1. C [Fd-3m], In migration by the vacancy mechanism, path: the lowest for long-range travel, on C's site, paired with a vacancy of C, charge +1: r²SCAN (remark: this method missed its lab check) migration volume (positive if pressure raises the barrier) 7.4 Å3, biaxial strain sensitivity of the activation energy for migration, (001) plane, tension positive, signed minimum over orientations -476 meV/%, rate of change of the diffusion barrier with equibiaxial tensile strain in the (001) plane, highest value over orientations -291 meV/%, minimum strain derivative of the migration barrier over orientations, uniaxial stress along [110] (tensile strain positive) -591 meV/%, (∂Em/∂ε)_max over orientations, uniaxial stress along [110], tension positive 122 meV/%
2. zinc-blende GaP [F-43m], Al migration by the vacancy mechanism, path: the lowest for long-range travel, on Ga's site, paired with a vacancy of Ga, charge -3: HSE06 (remark: a rival form or path lies close; not checked against measurements) migration volume (positive if pressure raises the barrier) -0.1 Å3, biaxial strain sensitivity of the activation energy for migration, (001) plane, tension positive, signed minimum over orientations -49 meV/%, rate of change of the diffusion barrier with equibiaxial tensile strain in the (001) plane, highest value over orientations 99 meV/%, minimum strain derivative of the migration barrier over orientations, uniaxial stress along [110] (tensile strain positive) -26 meV/%, (∂Em/∂ε)_max over orientations, uniaxial stress along [110], tension positive 64 meV/%
3. Rh (rhodium), diffusion of the Pd_Rh-V_Rh complex, path: the lowest for long-range travel: GGA-PBEsol (remark: a rival form or path lies close; this method missed its lab check) migration volume (positive if pressure raises the barrier) 2.8 Å3, biaxial strain sensitivity of the activation energy for migration, (111) plane, tension positive, signed minimum over orientations -89 meV/%, rate of change of the diffusion barrier with equibiaxial tensile strain in the (111) plane, highest value over orientations -64 meV/%, minimum strain derivative of the migration barrier over orientations, uniaxial stress along [100] (tensile strain positive) -137 meV/%, (∂Em/∂ε)_max over orientations, uniaxial stress along [100], tension positive 42 meV/%
4. Ru (ruthenium), interstitial N diffusion, path: the lowest for long-range travel along one line: RPBE (remark: a rival form or path lies close; the same calculation in PBEsol missed its lab check) migration volume (positive if pressure raises the barrier) 2.4 Å3, slope of migration energy vs. tensile biaxial strain in the (001) plane -214 meV/%, strain derivative of the migration barrier for uniaxial stress along [100] (tensile strain positive) -80 meV/%